- CaCu2Se2 [P-3m1, #164]: HSE calculated band gap 1.83 eV
- MgCd2S3 [P-3m1, #164], +4.5% (0001) biaxial strain, out-of-plane dimension fixed: r²SCAN calculated smallest direct gap 1.915 eV
- BeO [I4/m, #87]: HSE06+BSE binding energy of the lowest direct exciton 0.773 eV, energy of the lowest bright exciton 7.579 eV, refractive index at 589 nm with excitons 1.699; vs experiment: BeO (bromellite (wurtzite type), P63mc): refractive index = 1.719 (at 589 nm); BeO (wurtzite, P63mc): exciton binding energy = 0.175 eV
- InAl5As3P3 [P3m1, #156], ε_biax = -3% in the (0001) plane: HSE (remark: without LO-TO splitting) highest zone-center phonon frequency 482 cm-1